Simulation summary

| Compound | Space group | Case | Method | Substitution energy E_sub [eV] |
|---|---|---|---|---|
| RbNaZnS₂ | No. 15 | Cu-for-Zn substitution (Cu(Zn)), 1-in-6 replacement | r2SCAN meta-GGA | 1.85 |
| ScRhIn₅ | No. 123 | Y-for-Sc substitution (Y(Sc)), 1-in-4 replacement | DFT (PBEsol) | -0.49 |
| NaBiZr₂O₆ | No. 146 | Sn-for-Bi substitution (Sn(Bi)), 1-in-4 replacement | HSE06 hybrid DFT | 0.50 |
| beryllium diphosphide | No. 15 | Ir-for-P substitution (Ir(P)) (site 1 of 5), 1-in-16 replacement | DFT (PBEsol) | 1.65 |